DFT results

At the r²SCAN + a Boltzmann size-effect model level, ThCr2Si2-type ScCo2Si2 ((101) top surface, current in that plane and perpendicular to [010], single crystal with fully diffuse surfaces) (remark: not checked against measurements; its bulk resistivity comes from a calculation that missed its lab check) shows an electrical resistivity at T = 295 K for a square cross-section interconnect line with 5 nm width of 29.5 micro-ohm cm, an electrical resistivity at T = 295 K for a square cross-section interconnect line with 10 nm width of 19.7 micro-ohm cm and an electrical resistivity at T = 295 K for a square cross-section interconnect line with 20 nm width of 14.8 micro-ohm cm.

At the RPBE + a Boltzmann size-effect model level, CaPd5 in P6/mmm (averaged over orientations, single crystal with fully diffuse surfaces) (remark: not checked against measurements; its bulk resistivity comes from a calculation that missed its lab check) shows an electrical resistivity at T = 295 K for a square cross-section interconnect line with 5 nm width of 44.0 micro-ohm cm, an electrical resistivity at T = 295 K for a square cross-section interconnect line with 10 nm width of 32.5 micro-ohm cm, an electrical resistivity at T = 295 K for a square cross-section interconnect line with 20 nm width of 26.8 micro-ohm cm and an electrical resistivity at T = 295 K for a square cross-section interconnect line with 50 nm width of 23.5 micro-ohm cm.

According to r²SCAN + a Boltzmann size-effect model, face-centered cubic elemental lead ((001) top surface, current along [110], single crystal with fully diffuse surfaces) (remark: not checked against measurements; the phonons aren't converged; the lattice has imaginary phonons at 295 K in one or more functionals) has an electrical resistivity at T = 295 K for a square cross-section interconnect line with 5 nm width of 34.8 micro-ohm cm, an electrical resistivity at T = 295 K for a square cross-section interconnect line with 10 nm width of 25.8 micro-ohm cm and an electrical resistivity at T = 295 K for a square cross-section interconnect line with 20 nm width of 21.5 micro-ohm cm.

At the r²SCAN + a Boltzmann size-effect model level, NbRh3 in P6_3/mmc ((11-20) top surface, current along [0001], single crystal with fully diffuse surfaces) (remark: not checked against measurements; its bulk resistivity comes from a calculation that missed its lab check) shows an electrical resistivity at T = 295 K for a square cross-section interconnect line with 5 nm width of 19.0 micro-ohm cm, an electrical resistivity at T = 295 K for a square cross-section interconnect line with 10 nm width of 15.0 micro-ohm cm and an electrical resistivity at T = 295 K for a square cross-section interconnect line with 20 nm width of 12.8 micro-ohm cm.

At the RPBE + a Boltzmann size-effect model level, FeB-type TiSi in Pnma (averaged over orientations, single crystal with fully diffuse surfaces) (remark: not checked against measurements; its bulk resistivity comes from a calculation that missed its lab check) shows an electrical resistivity at T = 295 K for a square cross-section interconnect line with 5 nm width of 82.8 micro-ohm cm, an electrical resistivity at T = 295 K for a square cross-section interconnect line with 10 nm width of 52.4 micro-ohm cm, an electrical resistivity at T = 295 K for a square cross-section interconnect line with 20 nm width of 36.9 micro-ohm cm and an electrical resistivity at T = 295 K for a square cross-section interconnect line with 50 nm width of 27.8 micro-ohm cm.

According to r²SCAN + a Boltzmann size-effect model, LaPd in Cmcm ((100) top surface, current in that plane and perpendicular to [001], single crystal with fully diffuse surfaces) (remark: not checked against measurements; its bulk resistivity comes from a calculation that missed its lab check) has an electrical resistivity at T = 295 K for a square cross-section interconnect line with 5 nm width of 69.2 micro-ohm cm, an electrical resistivity at T = 295 K for a square cross-section interconnect line with 10 nm width of 48.5 micro-ohm cm and an electrical resistivity at T = 295 K for a square cross-section interconnect line with 20 nm width of 38.8 micro-ohm cm.

According to r²SCAN + a Boltzmann size-effect model, YPd in Cmcm ((011) top surface, current in that plane and perpendicular to [100], single crystal with fully diffuse surfaces) (remark: not checked against measurements; its bulk resistivity comes from a calculation that missed its lab check) has an electrical resistivity at T = 295 K for a square cross-section interconnect line with 5 nm width of 71.5 micro-ohm cm, an electrical resistivity at T = 295 K for a square cross-section interconnect line with 10 nm width of 46.7 micro-ohm cm and an electrical resistivity at T = 295 K for a square cross-section interconnect line with 20 nm width of 34.7 micro-ohm cm.

At the r²SCAN + a Boltzmann size-effect model level, L12 ScRh3 ((111) top surface, current along [10-1], single crystal with fully diffuse surfaces) (remark: not checked against measurements; its bulk resistivity comes from a calculation that missed its lab check) shows an electrical resistivity at T = 295 K for a square cross-section interconnect line with 5 nm width of 29.2 micro-ohm cm, an electrical resistivity at T = 295 K for a square cross-section interconnect line with 10 nm width of 21.7 micro-ohm cm and an electrical resistivity at T = 295 K for a square cross-section interconnect line with 20 nm width of 17.8 micro-ohm cm.

According to r²SCAN + a Boltzmann size-effect model, D011 Al3Ni ((111) top surface, current in that plane and perpendicular to [10-1], single crystal with fully diffuse surfaces) (remark: not checked against measurements; its bulk resistivity comes from a calculation that missed its lab check) has an electrical resistivity at T = 295 K for a square cross-section interconnect line with 5 nm width of 35.9 micro-ohm cm, an electrical resistivity at T = 295 K for a square cross-section interconnect line with 10 nm width of 24.7 micro-ohm cm and an electrical resistivity at T = 295 K for a square cross-section interconnect line with 20 nm width of 18.7 micro-ohm cm.

At the r²SCAN + a Boltzmann size-effect model level, A15 Mo3Ge ((111) top surface, current along [10-1], single crystal with fully diffuse surfaces) (remark: not checked against measurements; its bulk resistivity comes from a calculation that missed its lab check) shows an electrical resistivity at T = 295 K for a square cross-section interconnect line with 5 nm width of 32.7 micro-ohm cm, an electrical resistivity at T = 295 K for a square cross-section interconnect line with 10 nm width of 23.6 micro-ohm cm and an electrical resistivity at T = 295 K for a square cross-section interconnect line with 20 nm width of 19.1 micro-ohm cm.

According to r²SCAN + a Boltzmann size-effect model, LuOs2Si2 in I4/mmm ((001) top surface, current in that plane and perpendicular to [100], single crystal with fully diffuse surfaces) (remark: not checked against measurements; its bulk resistivity comes from a calculation that missed its lab check) has an electrical resistivity at T = 295 K for a square cross-section interconnect line with 5 nm width of 49.6 micro-ohm cm, an electrical resistivity at T = 295 K for a square cross-section interconnect line with 10 nm width of 35.1 micro-ohm cm and an electrical resistivity at T = 295 K for a square cross-section interconnect line with 20 nm width of 27.8 micro-ohm cm.

At the r²SCAN + a Boltzmann size-effect model level, L10 PdZn ((101) top surface, current in that plane and perpendicular to [010], single crystal with fully diffuse surfaces) (remark: not checked against measurements; its bulk resistivity comes from a calculation that missed its lab check) shows an electrical resistivity at T = 295 K for a square cross-section interconnect line with 5 nm width of 25.6 micro-ohm cm, an electrical resistivity at T = 295 K for a square cross-section interconnect line with 10 nm width of 14.5 micro-ohm cm and an electrical resistivity at T = 295 K for a square cross-section interconnect line with 20 nm width of 8.92 micro-ohm cm.

According to r²SCAN + a Boltzmann size-effect model, face-centered cubic iridium ((001) top surface, current in that plane and perpendicular to [110], single crystal with fully diffuse surfaces) (remark: not checked against measurements) has an electrical resistivity at T = 295 K for a square cross-section interconnect line with 5 nm width of 10.3 micro-ohm cm, an electrical resistivity at T = 295 K for a square cross-section interconnect line with 10 nm width of 7.61 micro-ohm cm and an electrical resistivity at T = 295 K for a square cross-section interconnect line with 20 nm width of 6.15 micro-ohm cm.

According to r²SCAN + a Boltzmann size-effect model, TiAl3-type HfGa3 ((100) top surface, current in that plane and perpendicular to [010], single crystal with fully diffuse surfaces) (remark: not checked against measurements; its bulk resistivity comes from a calculation that missed its lab check) has an electrical resistivity at T = 295 K for a square cross-section interconnect line with 5 nm width of 38.9 micro-ohm cm, an electrical resistivity at T = 295 K for a square cross-section interconnect line with 10 nm width of 25.8 micro-ohm cm and an electrical resistivity at T = 295 K for a square cross-section interconnect line with 20 nm width of 19.0 micro-ohm cm.

According to PBEsol + a Boltzmann size-effect model, YNi4B in P6/mmm (averaged over orientations, single crystal with fully diffuse surfaces) (remark: not checked against measurements; its bulk resistivity comes from a calculation that missed its lab check) has an electrical resistivity at T = 295 K for a square cross-section interconnect line with 5 nm width of 62.0 micro-ohm cm, an electrical resistivity at T = 295 K for a square cross-section interconnect line with 10 nm width of 41.9 micro-ohm cm, an electrical resistivity at T = 295 K for a square cross-section interconnect line with 20 nm width of 31.6 micro-ohm cm and an electrical resistivity at T = 295 K for a square cross-section interconnect line with 50 nm width of 25.7 micro-ohm cm.

At the RPBE + a Boltzmann size-effect model level, LuGa3 in Pm-3m (averaged over orientations, single crystal with fully diffuse surfaces) (remark: not checked against measurements; its bulk resistivity comes from a calculation that missed its lab check) shows an electrical resistivity at T = 295 K for a square cross-section interconnect line with 5 nm width of 33.0 micro-ohm cm, an electrical resistivity at T = 295 K for a square cross-section interconnect line with 10 nm width of 23.4 micro-ohm cm, an electrical resistivity at T = 295 K for a square cross-section interconnect line with 20 nm width of 18.6 micro-ohm cm and an electrical resistivity at T = 295 K for a square cross-section interconnect line with 50 nm width of 15.8 micro-ohm cm.

At the r²SCAN + a Boltzmann size-effect model level, ordered Mg0.5Zn0.5Ag in Fm-3m ((110) top surface, current in that plane and perpendicular to [1-10], single crystal with fully diffuse surfaces) (remark: not checked against measurements; its bulk resistivity comes from a calculation that missed its lab check) shows an electrical resistivity at T = 295 K for a square cross-section interconnect line with 5 nm width of 20.6 micro-ohm cm, an electrical resistivity at T = 295 K for a square cross-section interconnect line with 10 nm width of 12.8 micro-ohm cm and an electrical resistivity at T = 295 K for a square cross-section interconnect line with 20 nm width of 8.73 micro-ohm cm.

According to r²SCAN + a Boltzmann size-effect model, bcc elemental lithium ((111) top surface, current in that plane and perpendicular to [10-1], single crystal with fully diffuse surfaces) (remark: not checked against measurements) has an electrical resistivity at T = 295 K for a square cross-section interconnect line with 5 nm width of 31.0 micro-ohm cm, an electrical resistivity at T = 295 K for a square cross-section interconnect line with 10 nm width of 21.0 micro-ohm cm and an electrical resistivity at T = 295 K for a square cross-section interconnect line with 20 nm width of 15.5 micro-ohm cm.

According to r²SCAN + a Boltzmann size-effect model, C40 NbSi2 in P6222 ((10-11) top surface, current in that plane and perpendicular to [-12-10], single crystal with fully diffuse surfaces) (remark: not checked against measurements; its bulk resistivity comes from a calculation that missed its lab check) has an electrical resistivity at T = 295 K for a square cross-section interconnect line with 5 nm width of 71.4 micro-ohm cm, an electrical resistivity at T = 295 K for a square cross-section interconnect line with 10 nm width of 48.5 micro-ohm cm and an electrical resistivity at T = 295 K for a square cross-section interconnect line with 20 nm width of 37.1 micro-ohm cm.

At the r²SCAN + a Boltzmann size-effect model level, beta-ZrSi in Cmcm (averaged over orientations, single crystal with fully diffuse surfaces) (remark: not checked against measurements; its bulk resistivity comes from a calculation that missed its lab check) shows an electrical resistivity at T = 295 K for a square cross-section interconnect line with 5 nm width of 60.6 micro-ohm cm, an electrical resistivity at T = 295 K for a square cross-section interconnect line with 10 nm width of 36.9 micro-ohm cm, an electrical resistivity at T = 295 K for a square cross-section interconnect line with 20 nm width of 24.8 micro-ohm cm and an electrical resistivity at T = 295 K for a square cross-section interconnect line with 50 nm width of 17.5 micro-ohm cm.

At the r²SCAN + a Boltzmann size-effect model level, SrCu2Si2 in I4/mmm ((100) top surface, current in that plane and perpendicular to [010], single crystal with fully diffuse surfaces) (remark: not checked against measurements; its bulk resistivity comes from a calculation that missed its lab check) shows an electrical resistivity at T = 295 K for a square cross-section interconnect line with 5 nm width of 24.7 micro-ohm cm, an electrical resistivity at T = 295 K for a square cross-section interconnect line with 10 nm width of 16.2 micro-ohm cm and an electrical resistivity at T = 295 K for a square cross-section interconnect line with 20 nm width of 11.8 micro-ohm cm.

At the r²SCAN + a Boltzmann size-effect model level, fluorite-type PtGa2 in Fm-3m ((001) top surface, current along [110], single crystal with fully diffuse surfaces) (remark: not checked against measurements; its bulk resistivity comes from a calculation that missed its lab check) shows an electrical resistivity at T = 295 K for a square cross-section interconnect line with 5 nm width of 27.6 micro-ohm cm, an electrical resistivity at T = 295 K for a square cross-section interconnect line with 10 nm width of 18.7 micro-ohm cm and an electrical resistivity at T = 295 K for a square cross-section interconnect line with 20 nm width of 14.4 micro-ohm cm.

At the RPBE + a Boltzmann size-effect model level, C54-titanium disilicide (averaged over orientations, single crystal with fully diffuse surfaces, with a the shortest axis and c the longest) (remark: not checked against measurements; its bulk resistivity comes from a calculation that missed its lab check) shows an electrical resistivity at T = 295 K for a square cross-section interconnect line with 5 nm width of 37.4 micro-ohm cm, an electrical resistivity at T = 295 K for a square cross-section interconnect line with 10 nm width of 24.7 micro-ohm cm, an electrical resistivity at T = 295 K for a square cross-section interconnect line with 20 nm width of 18.2 micro-ohm cm and an electrical resistivity at T = 295 K for a square cross-section interconnect line with 50 nm width of 14.5 micro-ohm cm.

At the r²SCAN + a Boltzmann size-effect model level, L21 MgNi2Sn ((111) top surface, current in that plane and perpendicular to [10-1], single crystal with fully diffuse surfaces) (remark: not checked against measurements; its bulk resistivity comes from a calculation that missed its lab check) shows an electrical resistivity at T = 295 K for a square cross-section interconnect line with 5 nm width of 25.1 micro-ohm cm, an electrical resistivity at T = 295 K for a square cross-section interconnect line with 10 nm width of 17.1 micro-ohm cm and an electrical resistivity at T = 295 K for a square cross-section interconnect line with 20 nm width of 12.8 micro-ohm cm.

According to PBEsol + a Boltzmann size-effect model, rocksalt hafnium(III) nitride (averaged over orientations, single crystal with fully diffuse surfaces) (remark: not checked against measurements; its bulk resistivity comes from a calculation that missed its lab check) has an electrical resistivity at T = 295 K for a square cross-section interconnect line with 5 nm width of 23.5 micro-ohm cm, an electrical resistivity at T = 295 K for a square cross-section interconnect line with 10 nm width of 16.8 micro-ohm cm, an electrical resistivity at T = 295 K for a square cross-section interconnect line with 20 nm width of 13.6 micro-ohm cm and an electrical resistivity at T = 295 K for a square cross-section interconnect line with 50 nm width of 11.8 micro-ohm cm.

At the r²SCAN + a Boltzmann size-effect model level, Li2PdIn in F-43m ((001) top surface, current in that plane and perpendicular to [110], single crystal with fully diffuse surfaces) (remark: not checked against measurements; its bulk resistivity comes from a calculation that missed its lab check) shows an electrical resistivity at T = 295 K for a square cross-section interconnect line with 5 nm width of 26.6 micro-ohm cm, an electrical resistivity at T = 295 K for a square cross-section interconnect line with 10 nm width of 17.2 micro-ohm cm and an electrical resistivity at T = 295 K for a square cross-section interconnect line with 20 nm width of 12.5 micro-ohm cm.

According to r²SCAN + a Boltzmann size-effect model, FeB-type hafnium monosilicide in Pnma ((101) top surface, current in that plane and perpendicular to [010], single crystal with fully diffuse surfaces) (remark: not checked against measurements; its bulk resistivity comes from a calculation that missed its lab check) has an electrical resistivity at T = 295 K for a square cross-section interconnect line with 5 nm width of 85.7 micro-ohm cm, an electrical resistivity at T = 295 K for a square cross-section interconnect line with 10 nm width of 52.2 micro-ohm cm and an electrical resistivity at T = 295 K for a square cross-section interconnect line with 20 nm width of 34.9 micro-ohm cm.

At the r²SCAN + a Boltzmann size-effect model level, LiPtGa2 in Fm-3m ((001) top surface, current along [110], single crystal with fully diffuse surfaces) (remark: not checked against measurements; its bulk resistivity comes from a calculation that missed its lab check) shows an electrical resistivity at T = 295 K for a square cross-section interconnect line with 5 nm width of 33.9 micro-ohm cm, an electrical resistivity at T = 295 K for a square cross-section interconnect line with 10 nm width of 21.7 micro-ohm cm and an electrical resistivity at T = 295 K for a square cross-section interconnect line with 20 nm width of 15.8 micro-ohm cm.

According to RPBE + a Boltzmann size-effect model, HfIr3 in Pm-3m (averaged over orientations, single crystal with fully diffuse surfaces) (remark: not checked against measurements; its bulk resistivity comes from a calculation that missed its lab check) has an electrical resistivity at T = 295 K for a square cross-section interconnect line with 5 nm width of 29.6 micro-ohm cm, an electrical resistivity at T = 295 K for a square cross-section interconnect line with 10 nm width of 21.1 micro-ohm cm, an electrical resistivity at T = 295 K for a square cross-section interconnect line with 20 nm width of 16.7 micro-ohm cm and an electrical resistivity at T = 295 K for a square cross-section interconnect line with 50 nm width of 14.1 micro-ohm cm.

At the r²SCAN + a Boltzmann size-effect model level, NiAs-type PtBi in P63/mmc ((10-10) top surface, current in that plane and perpendicular to [-12-10], single crystal with fully diffuse surfaces) (remark: not checked against measurements; its bulk resistivity comes from a calculation that missed its lab check) shows an electrical resistivity at T = 295 K for a square cross-section interconnect line with 5 nm width of 45.6 micro-ohm cm, an electrical resistivity at T = 295 K for a square cross-section interconnect line with 10 nm width of 30.0 micro-ohm cm and an electrical resistivity at T = 295 K for a square cross-section interconnect line with 20 nm width of 21.8 micro-ohm cm.

According to r²SCAN + a Boltzmann size-effect model, LuRh3B2 in P6/mmm ((10-10) top surface, current along [0001], single crystal with fully diffuse surfaces) (remark: not checked against measurements; its bulk resistivity comes from a calculation that missed its lab check) has an electrical resistivity at T = 295 K for a square cross-section interconnect line with 5 nm width of 21.7 micro-ohm cm, an electrical resistivity at T = 295 K for a square cross-section interconnect line with 10 nm width of 18.8 micro-ohm cm and an electrical resistivity at T = 295 K for a square cross-section interconnect line with 20 nm width of 17.3 micro-ohm cm.

According to r²SCAN + a Boltzmann size-effect model, PdAl2 in Fm-3m ((110) top surface, current in that plane and perpendicular to [1-10], single crystal with fully diffuse surfaces) (remark: not checked against measurements; its bulk resistivity comes from a calculation that missed its lab check) has an electrical resistivity at T = 295 K for a square cross-section interconnect line with 5 nm width of 21.0 micro-ohm cm, an electrical resistivity at T = 295 K for a square cross-section interconnect line with 10 nm width of 13.8 micro-ohm cm and an electrical resistivity at T = 295 K for a square cross-section interconnect line with 20 nm width of 10.0 micro-ohm cm.